First-principles data

1. β-Si3N4 (0001) with surface densities of 6.0 nm⁻² for NH2 and 6.0 nm⁻² for NH, C atom (in a molecule with no bond to the surface; bonded to 2 H and 2 C) of intact adsorbed (2,4-dimethylpentadienyl)(ethylcyclopentadienyl)ruthenium, adsorbate coverage of 0.67 per nm²: HSE06 ΔSCF on r2SCAN+rVV10 geometries (remark: not checked against measurements) core-level C 1s binding-energy shift (relative to C bonded to 2 H and 2 C in gaseous Ru(EtCp)(dmpd)) -0.68 eV
2. diamond (C), NV center (N_C–Va_C), total magnetization (μB): 0 for q = +1, 1 for q = 0: HISS (remark: may be a broken-symmetry spin state; such values missed their lab check) reorganization energy in charge state +1, from the optimized geometry of charge state 0 0.12 eV, Huang-Rhys parameter for charge state +1, from the relaxed geometry of charge state 0 1.2, effective phonon energy ħΩ in charge state +1, along the +1/0 configuration coordinate 101 meV, reorganization energy in charge state 0, from the optimized geometry of charge state +1 0.13 eV, Huang-Rhys parameter for charge state 0, from the relaxed geometry of charge state +1 1.2, effective phonon energy ħΩ in charge state 0, along the +1/0 configuration coordinate 106 meV
3. aqueous HF etching of the Si–Si bond in SiH(NH2)2-SiH3, a cluster model of Si-rich nitride, microsolvated by 3 extra waters, 1 mol/L etchant, associative route: r2SCAN-D4/SMD//B3LYP-D4 (remark: this method missed its lab check; the change with temperature is unreliable; probably overstates the barrier, as another protonated group would leave first) log₁₀(k_TST/s⁻¹) per bond (80 °C, [etchant] = 1 M) 5.1
4. bare r-TiO2(110) (rutile phase), surface O atom (bonded to H and 2 Ti; donating an H bond to S; level with the adsorbate-free surface's top heavy atom) beside the adsorbed product of the step H2S → SH* + H* (H2S dissociates at a bond to H), adsorbate coverage of 0.87 per nm²: PBEsol ΔSCF on r2SCAN+rVV10 geometries (remark: its lab check passed, but had no case like this; the product may have lower forms) EB(O 1s) (adsorbate-free surface E_vac = 0, calibrated to one experimental line) 536.87 eV, EB(O 1s) − EB(substrate O 1s) 0.75 eV